Calculated properties

bulk solid CuCl in F-43m, etch reaction CuCl(s) + CH4(g) → Cu(CH3)(g) + HCl(g) by HSE06-D3(BJ)//r2SCAN+rVV10 (remark: only r2SCAN+rVV10 has a lab check's verdict) -> overall reaction energy, normalised to the number of atoms removed 4.07 eV
bulk solid HfF4 in C2/c, etch reaction HfF4(s) + H2O(g) → HfF3(OH)(g) + HF(g) by RPBE//r2SCAN+rVV10 (remark: only r2SCAN+rVV10 has a lab check's verdict) -> overall reaction energy, normalised to the number of atoms removed 1.02 eV
LiF (100) surface, reaction Li* + F* + NH3(g) → Li vacancy + Li(NH2)(g) + HF(g) at a top Li atom (originally bonded to 5 F), 1.18 nm² cell by ωB97M-V//r2SCAN+rVV10 (remark: r2SCAN+rVV10 missed its lab check on which materials etch) -> overall reaction energy, normalised to the number of atoms removed 5.69 eV
surface-fluorinated monoclinic HfO2(-111) (F coverage: 18.3 atoms/nm²), reaction Hf* + 4 F* + 3 Zn(C2H5)2(g) → Hf vacancy + HfF(C2H5)3(g) + 3 ZnF(C2H5)(g) at a top Hf atom (originally bonded to 6 F; already out on the surface, 6.3 Å from its lattice site), in a rebuilt form of the surface, 1.31 nm² cell by HSE06-D3(BJ)//r2SCAN+rVV10 (remark: r2SCAN+rVV10 missed its lab check on which materials etch; the surface has many rebuilt forms, and lower ones may exist; the surface is metastable, as it has a lower form) -> overall reaction energy, normalised to the number of atoms removed 5.95 eV
bulk solid MgF2 in P42/mnm, etch reaction MgF2(s) + 2 THF(g) → MgF2(THF)2(g) by HSE06-D3(BJ)//r2SCAN+rVV10 (remark: only r2SCAN+rVV10 has a lab check's verdict) -> overall reaction energy, normalised to the number of atoms removed 1.90 eV
bulk MgCl2 in R-3m, etch reaction MgCl2(s) + 2 CH3COOH(g) → Mg(CH3COO)2(g) + 2 HCl(g) by ωB97M-V//r2SCAN+rVV10 (remark: only r2SCAN+rVV10 has a lab check's verdict) -> overall reaction energy, normalised to the number of atoms removed 2.23 eV
HfF4(100) plus one HfF4 unit, reaction Hf* + 4 F* + 2 HCOOH(g) → HfF2(HCOO)2(g) + 2 HF(g) at the added Hf atom (originally bonded to 6 F), 1.52 nm² cell by r2SCAN+rVV10 (remark: this method missed its lab check on which materials etch) -> overall reaction energy, normalised to the number of atoms removed 2.41 eV
SnF4(001), reaction Sn* + 4 F* + 4 HBr(g) → Sn vacancy + SnBr4(g) + 4 HF(g) at a top Sn atom (originally bonded to 6 F), 1.65 nm² cell by rev-vdW-DF2//r2SCAN+rVV10 (remark: r2SCAN+rVV10 missed its lab check on which materials etch) -> overall reaction energy, normalised to the number of atoms removed 1.10 eV
a-ZrF4, reaction Zr* + 4 F* + 2 H2(g) → Zr vacancy + ZrH2F2(g) + 2 HF(g) at a top Zr atom (originally bonded to 6 F), 1.39 nm² cell by rev-vdW-DF2//r2SCAN+rVV10 (remark: r2SCAN+rVV10 missed its lab check on which materials etch; one site of one small amorphous model) -> overall reaction energy, normalised to the number of atoms removed 6.94 eV
adatom-bearing Fe(110), reaction Fe* + 2 Hhfac(g) → Fe(hfac)2(g) + H2(g) at the added Fe atom (originally bonded to 4 Fe), 1.44 nm² cell by RPBE//r2SCAN+rVV10 (remark: not checked against measurements) -> overall reaction energy, normalised to the number of atoms removed -0.63 eV
CdF2 (111) surface, reaction Cd* + 2 F* + NH3(g) → Cd vacancy + CdF2(NH3)(g) at a top Cd atom (originally bonded to 7 F), 1.50 nm² cell by HSE06-D3(BJ)//r2SCAN+rVV10 (remark: not checked against measurements) -> overall reaction energy, normalised to the number of atoms removed 3.44 eV
bulk solid LaCl3 in P63/m, etch reaction LaCl3(s) + 3 CH3SH(g) → La(SCH3)3(g) + 3 HCl(g) by HSE06-D3(BJ)//r2SCAN+rVV10 (remark: only r2SCAN+rVV10 has a lab check's verdict) -> overall reaction energy, normalised to the number of atoms removed 6.13 eV
β-PbF2 (111) surface, reaction Pb* + 2 F* + TMEDA(g) → Pb vacancy + PbF2(TMEDA)(g) (TMEDA = tetramethylethylenediamine) at a top Pb atom (originally bonded to 7 F), 1.35 nm² cell by r2SCAN+rVV10 (remark: not checked against measurements; the vacancy's form may be peculiar to r2SCAN+rVV10) -> overall reaction energy, normalised to the number of atoms removed 1.36 eV
CoCl2(10-14) plus one CoCl2 unit, reaction Co* + 2 Cl* + 2 HI(g) → CoI2(g) + 2 HCl(g) at the added Co atom (originally bonded to 4 Cl), 1.49 nm² cell by r2SCAN+rVV10 (remark: this method missed its lab check on which materials etch) -> overall reaction energy, normalised to the number of atoms removed 1.02 eV
α-PdCl2 (110) surface, reaction Pd* + 2 Cl* + 2 PEt3(g) → Pd vacancy + PdCl2(PEt3)2(g) at a top Pd atom (originally bonded to 4 Cl), 1.55 nm² cell by HSE06-D3(BJ)//r2SCAN+rVV10 (remark: not checked against measurements) -> overall reaction energy, normalised to the number of atoms removed 0.23 eV
a-HfOF2, reaction Hf* + 4 F* + 2 Hacac(g) → Hf vacancy + HfF2(acac)2(g) + 2 HF(g) at a top Hf atom (originally bonded to 6 F), 1.39 nm² cell by HSE06-D3(BJ)//r2SCAN+rVV10 (remark: r2SCAN+rVV10 missed its lab check on which materials etch; one site of one small amorphous model) -> overall reaction energy, normalised to the number of atoms removed 1.99 eV
α-AlF3(01-12) carrying one AlF3 adspecies, reaction Al* + 3 F* + CF3COOH(g) → AlF2(CF3COO)(g) + HF(g) at the added Al atom (originally bonded to 5 F), 1.92 nm² cell by RPBE//r2SCAN+rVV10 (remark: r2SCAN+rVV10 missed its lab check on which materials etch) -> overall reaction energy, normalised to the number of atoms removed 1.74 eV
bulk solid MnCl2 in R-3m, etch reaction MnCl2(s) + 2 PEt3(g) → MnCl2(PEt3)2(g) by rev-vdW-DF2//r2SCAN+rVV10 (remark: only r2SCAN+rVV10 has a lab check's verdict) -> overall reaction energy, normalised to the number of atoms removed -0.38 eV
bulk InF3 in R-3c, etch reaction InF3(s) + 3 H2O(g) → In(OH)3(g) + 3 HF(g) by HSE06-D3(BJ)//r2SCAN+rVV10 (remark: only r2SCAN+rVV10 has a lab check's verdict) -> overall reaction energy, normalised to the number of atoms removed 4.13 eV
bulk solid GaF3 in R-3c, etch reaction GaF3(s) + 2 Hdmae(g) → GaF(dmae)2(g) + 2 HF(g) (dmae = 2-dimethylaminoethoxide) by rev-vdW-DF2//r2SCAN+rVV10 (remark: only r2SCAN+rVV10 has a lab check's verdict) -> overall reaction energy, normalised to the number of atoms removed 0.99 eV
fluorinated rutile SnO2(110), with 9.3 F per nm², reaction Sn* + 4 F* + 4 HCOOH(g) → Sn vacancy + Sn(HCOO)4(g) + 4 HF(g) at a top Sn atom (originally bonded to 5 O and 1 F), 1.29 nm² cell by HSE06-D3(BJ)//r2SCAN+rVV10 (remark: r2SCAN+rVV10 missed its lab check on which materials etch; sensitive to the slab's thickness) -> overall reaction energy, normalised to the number of atoms removed 5.44 eV
bare (01-12) surface of α-Fe2O3, reaction Fe* + 3 Hhfac(g) → Fe vacancy holding 3 H + Fe(hfac)3(g) at a top Fe atom (originally bonded to 5 O), 1.35 nm² cell by r2SCAN+rVV10 (remark: this method missed its lab check on which materials etch; another spin state is close in energy) -> overall reaction energy, normalised to the number of atoms removed -1.91 eV
bulk solid CaF2 in Fm-3m, etch reaction CaF2(s) + 2 C2H6(g) → Ca(C2H5)2(g) + 2 HF(g) by ωB97M-V//r2SCAN+rVV10 (remark: only r2SCAN+rVV10 has a lab check's verdict) -> overall reaction energy, normalised to the number of atoms removed 10.33 eV
bulk CuI in F-43m, etch reaction CuI(s) + PMe3(g) → CuI(PMe3)(g) by rev-vdW-DF2//r2SCAN+rVV10 (remark: only r2SCAN+rVV10 has a lab check's verdict) -> overall reaction energy, normalised to the number of atoms removed 0.09 eV
fluorinated MgO(111), with 13.1 F per nm², reaction Mg* + 2 F* + 2 SiCl4(g) → Mg vacancy + MgCl2(g) + 2 SiFCl3(g) at a top Mg atom (originally bonded to 3 O and 3 F), 1.22 nm² cell by ωB97M-V//r2SCAN+rVV10 (remark: r2SCAN+rVV10 missed its lab check on which materials etch) -> overall reaction energy, normalised to the number of atoms removed 5.50 eV
bulk solid AgCl in Fm-3m, etch reaction AgCl(s) + PMe3(g) → AgCl(PMe3)(g) by r2SCAN+rVV10 -> overall reaction energy, normalised to the number of atoms removed 0.38 eV
bulk solid BaF2 in Fm-3m, etch reaction BaF2(s) + 2 pyridine(g) → BaF2(py)2(g) (py = pyridine) by r2SCAN+rVV10 -> overall reaction energy, normalised to the number of atoms removed 2.59 eV
NiCl2(10-14) plus one NiCl2 unit, reaction Ni* + 2 Cl* + 2 H2(g) → NiH2(g) + 2 HCl(g) at the added Ni atom (originally bonded to 4 Cl), 1.44 nm² cell by r2SCAN+rVV10 (remark: this method missed its lab check on which materials etch; another spin state is close in energy) -> overall reaction energy, normalised to the number of atoms removed 4.57 eV
ZnF2(101), reaction Zn* + 2 F* + Al(CH3)3(g) → Zn vacancy + ZnF(CH3)(g) + AlF(CH3)2(g) at a top Zn atom (originally bonded to 5 F), 1.32 nm² cell by ωB97M-V//r2SCAN+rVV10 (remark: r2SCAN+rVV10 missed its lab check on which materials etch) -> overall reaction energy, normalised to the number of atoms removed 2.08 eV
fluorinated α-Al2O3(0001), θ(F) = 15.3 nm⁻², reaction Al* + 3 F* + 3 CF3COOH(g) → Al vacancy + Al(CF3COO)3(g) + 3 HF(g) at a top Al atom (originally bonded to 3 O and 3 F), 1.37 nm² cell by ωB97M-V//r2SCAN+rVV10 (remark: r2SCAN+rVV10 missed its lab check on which materials etch) -> overall reaction energy, normalised to the number of atoms removed 4.62 eV
CoF2(110), reaction Co* + 2 F* + 2 SiCl4(g) → Co vacancy + CoCl2(g) + 2 SiFCl3(g) at a top Co atom (originally bonded to 5 F), 1.25 nm² cell by HSE06-D3(BJ)//r2SCAN+rVV10 (remark: r2SCAN+rVV10 missed its lab check on which materials etch) -> overall reaction energy, normalised to the number of atoms removed 2.21 eV
SrF2 (111) surface, reaction Sr* + 2 F* + 2 NH3(g) → Sr vacancy + SrF2(NH3)2(g) at a top Sr atom (originally bonded to 7 F), 1.29 nm² cell by rev-vdW-DF2//r2SCAN+rVV10 (remark: not checked against measurements) -> overall reaction energy, normalised to the number of atoms removed 4.65 eV